Calculated properties

## Si2H6 on the Si(100)-(2×1):F surface, one F on every dimer atom, coverage 0.85 per nm², reacted: split into SiH4 (unbound) and SiH2F (with F from the surface, on Si), 1 Si-Si and 1 Si-H bonds opened and 1 Si-H bond formed
r²SCAN+rVV10 results
remark: not checked against measurements; other products may be lower
adsorption energy with surface reaction, referenced to the gas-phase molecule (exothermic negative): -0.79 eV

## NF2 on α-cristobalite SiO2(101) with 4.9 single silanols per nm², coverage 0.61 per nm², reacted: split into NOHF (with OH from the surface, unbound) and F (on Si), 1 F-N bond opened
rev-vdW-DF2//r²SCAN+rVV10 results
remark: the same calculation in r2SCAN+rVV10 missed its lab check; other products may be lower
adsorption energy with surface reaction, referenced to the gas-phase molecule (exothermic negative): -1.44 eV

## hexafluoroacetylacetone (enol) adsorbed on bare monoclinic HfO2(-111), coverage 0.76 per nm², reacted: split into C5HO2F6 (on Hf) and H (on O), 1 O-H bond opened
HSE06-D3//r²SCAN+rVV10 results
remark: not checked against measurements; other products may be lower
adsorption energy with surface reaction, referenced to the gas-phase molecule (exothermic negative): -2.80 eV

## Me3Al on the unpassivated Ta(110) surface, coverage 0.81 per nm², reacted: split into AlC2H5 (on Ta), H (on Ta) and CH3 (on Ta), 1 Al-C and 1 C-H bonds opened
r²SCAN+rVV10 results
remark: this method missed its lab check; counts from the monomer, though the vapour can be largely dimers; other products may be lower
adsorption energy with surface reaction, referenced to the gas-phase molecule (exothermic negative): -4.01 eV